α-OSn, +2% biaxial strain in the (001) plane, other dimensions held
functional: PBE+D3(BJ)
E(ε) − E(0): 6.667 meV per atom
avg. in-plane stress (+ = tension): 3.253 GPa

GaIMnSe2 in P2/m
functional: PBEsol
largest local magnetic moment (spin contribution): 3.955 μB

WTiO4 in Pmn21, at 4 GPa
functional: r2SCAN
unit-cell edge length a: 2.842 Å
lattice parameter b: 9.497 Å
c-axis lattice parameter: 4.753 Å
mass per unit volume: 7.654 g/cc
⟨dNN⟩: 1.935 Å
d_min(O–first shell): 1.893 Å

ordered Ge0.5Si0.5O2 in Cmmm, +1% uniaxial strain along [001]
functional: rigid-ion Morse (force field)
lowest optical phonon frequency at Γ (imaginary shown as negative): 157.3 cm⁻¹

FMo in Fm-3m, at 10 GPa
functional: vdW-DF-cx
electronic density of states near the Fermi level (within about 0.2 eV): 1.473 states/eV per atom
mean Fermi speed: 3.572 10⁵ m/s

Mn2FeCo in P4/mmm
functional: PBE
remark: doubtful: it includes the strain energy of another functional's geometry
formation energy per atom: 0.0 eV/atom

AuP3Zn in C2/m, -1.5% uniaxial strain along [100]
functional: PBEsol
electronic density of states near the Fermi level (within about 0.2 eV): 0.261 states/eV per atom
E(ε) − E(0): 1.332 meV per atom
applied uniaxial stress (σ > 0 for tension): -1.461 GPa

Li2NbO7SrTa in I4mm, -1% uniaxial strain along [001]
functional: PBEsol
E(ε) − E(0): 0.414 meV per atom
applied uniaxial stress (σ > 0 for tension): -0.783 GPa

wurtzite AlAs in P63mc
functional: PBE
mass per unit volume: 3.594 g/cc
⟨dNN⟩: 2.480 Å
unit-cell edge length a: 4.045 Å
c-axis lattice parameter: 6.645 Å
average As-site bond length (4 nearest neighbors): 2.482 Å
expt.: AlAs (F-43m): density = 3.73 g/cm³ (300 K)

Li2MgPb in P63/mmc
functional: r2SCAN
mass per unit volume: 4.556 g/cc
⟨dNN⟩: 2.851 Å
unit-cell edge length a: 4.869 Å
c-axis lattice parameter: 8.714 Å
average Li-site bond length (11 nearest neighbors): 3.118 Å

shandite Ni3S2Sn2
functional: rev-vdW-DF2
electronic density of states near the Fermi level (within about 0.2 eV): 0.498 states/eV per atom

ordered GeSe0.75S0.25 in P-1
functional: r2SCAN
average electron effective mass: 0.24 m₀